{"compound": "Al23Ge2N36Y11", "space_group": "No. 1", "method": "the Bethe-Salpeter equation (on r2SCAN's bands)", "Bethe-Salpeter binding energy E_b of the first singlet exciton [eV]": 0.300, "E(S_1) − E(T_1) [meV]": 22.0}
{"compound": "Al8F3Ga7H2K15NO28", "space_group": "No. 1", "method": "the Bethe-Salpeter equation (on r2SCAN's bands)", "Bethe-Salpeter binding energy E_b of the first singlet exciton [eV]": 1.035, "energy difference ΔE between the first non-dark singlet state and the lowest singlet state [meV]": 0.000, "E(S_1) − E(T_1) [meV]": 296.5}